First-principles data

Sc3AsTe3 (I4132), (110) surface | r2SCAN+rVV10 | γ$_{surf}$: 0.68 J m-2